DFT results

wurtzite AlN(0001) film sandwiched between two Pt(111) electrodes under short-circuit boundary conditions, 8 cation planes thick, fcc Pt strained to fit the film, abrupt single-domain model, with 1/3 N removed for each outermost cation at its top interface, polarized toward the top interface by LDA on r2SCAN+rVV10 geometries (remark: not checked against measurements; an electrode reconstructed) => out-of-plane internal field E_int in the film (positive if parallel to the polarization) -10.6 MV/cm
short-circuited TiN(111)/ZrO2(001)/TiN(111) capacitor with a polar Pca2_1 film and Ti-terminated electrodes, 8 cation planes thick, rock-salt TiN strained to fit the film, abrupt single-domain model, polarization counted from cubic fluorite, with 1/2 O added and 1/2 H added for each outermost cation at its top interface, polarized away from the top interface by LDA on r2SCAN+rVV10 geometries (remark: not checked against measurements; a band edge is near the Fermi level in r2SCAN+rVV10, so carriers may spill into the film) => out-of-plane internal field E_int in the film (positive if parallel to the polarization) -2.7 MV/cm